Calculated properties

single N-for-O substitution in an amorphous InGaZnO$_4$ model obtained by cooling at 270 K ps⁻¹, fourfold O site in the pristine host, with Ga at 1.88 Å, In at 2.08 and 2.36 Å, and Zn at 2.28 Å
functional: HSE06 (relaxed in HSE06)
remark: a learned potential made the glass; not checked against measurements, and a related check on crystals missed; one site in one model
O vacancy filling energy relative to ½N$_2$ (q = 0 empty, q = -1 filled, E$_F$ at the CBM, negative if exothermic): 0.54 eV
O vacancy filling energy relative to ½N$_2$ (q = +2 empty, q = -1 filled, E$_F$ at the CBM, negative if exothermic): -0.04 eV